Calculated properties

Calculations on NbP [R3m] (at the lattice parameters of ZrP) with r2SCAN meta-GGA yield an average nearest-neighbor distance of 2.638 angstrom and a ⟨d⟩ from the Nb site to its 6 NNs of 2.657 angstrom.
Calculations on Zn3MgO4 [P-43m] (-4.5% axial strain along [001] at fixed cross-section) with r2SCAN meta-GGA yield an average nearest-neighbor distance of 1.937 angstrom, a shortest O–neighbor distance in the first coordination shell of 1.929 angstrom and a largest O–ligand distance in the first coordination shell of 1.951 angstrom.
Calculations on Sc3CPb [Pm-3m] (at the lattice parameters of Sc3BPb) with GGA-PBEsol yield an average nearest-neighbor distance of 2.507 angstrom and a ⟨d⟩ from the C site to its 6 NNs of 2.315 angstrom.
With r2SCAN meta-GGA, we obtain for GaSiO3 [P-31m] (+0.75% [0001]/[11-20] shear strain) an average nearest-neighbor distance of 1.801 angstrom, a shortest O–neighbor distance in the first coordination shell of 1.774 angstrom and a largest O–ligand distance in the first coordination shell of 1.911 angstrom.
Calculations on PbZnAuCuSe4 [I-4] (at the lattice parameters of CuAuZnGeSe4) with r2SCAN meta-GGA yield an average nearest-neighbor distance of 2.400 angstrom and a ⟨d⟩ from the Pb site to its 4 NNs of 2.669 angstrom.
Calculations on kesterite SnZnCu2Se4 (under biaxial strain of +1% in the (100) plane, other dimensions fixed) with r2SCAN meta-GGA yield an average nearest-neighbor distance of 2.457 angstrom, a shortest Sn–neighbor distance in the first coordination shell of 2.597 angstrom and a largest Sn–ligand distance in the first coordination shell of 2.597 angstrom.
Calculations on GeBi4Te7 [P-3m1] (+1.5% [1-100]/[0001] shear strain) with r2SCAN+rVV10 yield an average nearest-neighbor distance of 3.052 angstrom, a shortest Te–neighbor distance in the first coordination shell of 2.996 angstrom and a largest Te–ligand distance in the first coordination shell of 3.267 angstrom.
Calculations on TiNbC [I41md] (on the lattice of TiVC) with r2SCAN meta-GGA yield an average nearest-neighbor distance of 2.042 angstrom and a ⟨d⟩ from the Nb site to its 3 NNs of 2.134 angstrom.
With r2SCAN+D3(BJ), we obtain for orthorhombic SiS2 (+3.6% [100]/[010] shear strain) an average nearest-neighbor distance of 2.128 angstrom, a shortest Si–neighbor distance in the first coordination shell of 2.128 angstrom and a largest Si–ligand distance in the first coordination shell of 2.129 angstrom.
With r2SCAN meta-GGA, we obtain for SrRaSTe [R3m] (at the lattice parameters of BaSrSTe) an average nearest-neighbor distance of 3.187 angstrom and a ⟨d⟩ from the Ra site to its 6 NNs of 3.376 angstrom.
With r2SCAN+rVV10, we obtain for Sn2PtS6 [P-3m1] (on the lattice of Sn2PtSe6) an average nearest-neighbor distance of 2.559 angstrom and a ⟨d⟩ from the S site to its 3 NNs of 2.559 angstrom.
With r2SCAN meta-GGA, we obtain for Bi2Pt2LaBa [P-3m1] (at the lattice parameters of BaLaNi2Bi2) an average nearest-neighbor distance of 2.882 angstrom and a ⟨d⟩ from the Pt site to its 3 NNs of 2.657 angstrom.